DFT results

r2SCAN gives vanadium tungsten oxide (V3W2O12) (Pbcn, orthorhombic) a modulus of elasticity in shear of 36 GPa and a Young's modulus of 94 GPa.
r2SCAN gives Zr4C3O (Pm-3m, cubic) a crystallographic density Dx of 6.78 g/cc, an E_hull (compound itself excluded from the hull) of 42 meV/atom, an E_coh per atom of 7.55 eV/atom and an electronic DOS g(EF) of 0.24 per eV per atom.
r2SCAN gives Ni3Si (Pm-3m) a current spin polarization (I_maj − I_min)/(I_maj + I_min) of 0.00 %, a lowest plasma frequency ωp along any direction of 1.96 eV, a highest Drude plasma frequency along any direction of 1.96 eV, a ρ0λ of 24.1 10⁻¹⁶ Ω m², a resistivity–mean free path product along the most favorable axis of 24.1 10⁻¹⁶ Ω m² and a resistivity × electron MFP, worst axis of 24.1 10⁻¹⁶ Ω m².
r2SCAN+U predicts that NiSn(OH)6 (P21, monoclinic) has a net magnetization of 0.00 μ_B/atom.
r2SCAN+rVV10 predicts that LaI2Br (Cmcm, orthorhombic) has a net magnetization of 0.00 μ_B/atom.
r2SCAN predicts that YAl2 (Cmmm) has an atomic volume of 20.8 A^3/atom.
HSE06 gives Ge3As2Te6 (R3m) a calculated min. direct gap of 0.15 eV.
r2SCAN+U predicts that the (001) face of chromium titanium oxide (CrTi23O48) (P1, triclinic) (on: anion) has an energy of adsorption of CH3 at an anionic site of -0.03 eV.
HSE06 predicts that rubidium molybdenum oxide (RbMo3O9) (C2, monoclinic) has a net magnetization of 0.00 μ_B/atom.
r2SCAN+U predicts that V4SiO6 (Pnma, orthorhombic) has a formation energy from the elements of -2.30 eV/atom.
r2SCAN predicts that Ti2BN (Cmcm, orthorhombic) has a crystallographic density Dx of 4.98 g/cc, an E_coh per atom of 6.53 eV/atom and an electronic DOS g(EF) of 0.312 per eV per atom.
r2SCAN+rVV10 predicts that Ce3Ni3Sb4 (I-43d) has a crystallographic density Dx of 8.52 g/cc, an E_hull (compound itself excluded from the hull) of -52 meV/atom and an E_coh per atom of 4.84 eV/atom.
DD-r2SCANH with spin-orbit coupling gives thoreaulite (SnTa2O6) a calculated bandgap energy of 3.47 eV.
r2SCAN predicts that Co5Si (P4/mmm) has a crystallographic density Dx of 8.34 g/cc, an E_hull (compound itself excluded from the hull) of 77 meV/atom, an E_coh per atom of 4.80 eV/atom and an electronic DOS g(EF) of 0.67 per eV per atom.
r2SCAN+U gives aluminum molybdenum oxide (Al3MoO6) (P21/m, monoclinic) a crystallographic density Dx of 4.37 g/cc and an E_hull (compound itself excluded from the hull) of 37 meV/atom.
r2SCAN predicts that nickel antimonide (Ni3Sb5) (Cmc21, orthorhombic) has a compression modulus of 100 GPa.
r2SCAN predicts that Si2P3H (Cmc21) has a formation energy from the elements of -0.10 eV/atom.
r2SCAN predicts that the (112) surface of NiAl3 (Cmcm) (no spin) has a γ_surf of 1.37 J m-2.
r2SCAN gives the (11-20) face of magnesium cobalt boride (MgCo3B2) (P6/mmm, hexagonal) (treated as non-magnetic) a workfunction of 4.18 eV.
r2SCAN gives intermetallic MnFe5Co6 (Immm, orthorhombic) a modulus of elasticity in shear of 124 GPa and a Young's modulus of 308 GPa.
r2SCAN+rVV10 gives the (112) face of silver rhenium oxide (AgReO4) (I41/a, tetragonal) an E_vac − E_VBM of 7.27 eV.
the study of adsorption in HSE06 (starting from r2SCAN+rVV10's structures) predicts that the (100) surface of Cs3RbPtTe (Pmn21) (slab: large) has an Ead of H using HSE06 of -0.26 eV.
the study of adsorption in HSE06 (starting from r2SCAN's structures) predicts that the (001) face of thorium zirconium oxide (Th7Zr3O20) (P-1, triclinic) has an Ead of F using HSE06 of 1.57 eV.
r2SCAN+U+rVV10 predicts that copper gold oxide (Cu2AuO4) (C2/c, monoclinic) has a formation energy from the elements of -0.47 eV/atom.
r2SCAN+rVV10 predicts that GdAg14Cd6InSn6Te14Se14 (C2) has a modulus of elasticity in shear of 12 GPa and a Young's modulus of 33 GPa.
the study of a defect (r2SCAN+rVV10, against HSE06's band edges) gives N on O's site in GaOBr (Pca21) an energy of formation of the defect with the Fermi energy at the gap centre, in the growth limit that favours it of 1.33 eV.
r2SCANh gives zinc beryllium gallium telluride (Zn3Be8GaTe12) (P1, triclinic) a calculated bandgap energy of 1.49 eV.
HSE06 gives Ti16Ge8O47Te (P1, triclinic) a calculated bandgap energy of 3.26 eV.
r2SCAN gives intermetallic Sc3PdCu(001) (P4/nmm, tetragonal) a γ_surf of 1.13 J m-2.
r2SCAN+D4 gives Ga2SbS2 (P-3, trigonal) a crystallographic density Dx of 4.37 g/cc and an E_hull (compound itself excluded from the hull) of 19 meV/atom.
r2SCAN gives the (041) face of zirconium titanium nitride (ZrTi2N) (Cmmm, orthorhombic) a γ_surf of 2.26 J m-2.
r2SCAN predicts that intermetallic PdPbSn (Cmce, orthorhombic) has a crystallographic density Dx of 10.23 g/cc, an E_hull (compound itself excluded from the hull) of 73 meV/atom and an electronic DOS g(EF) of 0.50 per eV per atom.